Formula	Symmetry	Functional	Volume per atom [A^3/atom]
TlInSeTe	No. 46	PET-OMAD-S (machine-learned potential)	29.5